DFT results

* PbSnS2 (Amm2): HSE06 calculated band gap 1.04 eV; vs measured: PbSnS2 (Pnma): optical gap 1.05 eV
* Cs2K2Mg4SbP3 (I4mm), on the lattice of Cs2K2Mg4SbAs3: evGW0@PBEsol calculated band gap 1.83 eV
* Ag2Zn2AlInSe6 (P1): rVV10 (remark: doubtful: the gap is so narrow that the bands may be crossed or inverted) calculated band gap 0.07 eV
* CaRhPtO6 (P312): PET-OMat-S (machine-learned potential) atomic volume 13.2 A^3/atom